{"formula": "Hf6ScN8", "sg": "Fm-3m", "xc": "r2SCAN meta-GGA", "B_0 [GPa]": 254}
{"formula": "Cu2HgSnS4", "sg": "I-42m", "xc": "r2SCAN meta-GGA", "average volume per atom [A^3/atom]": 21.3}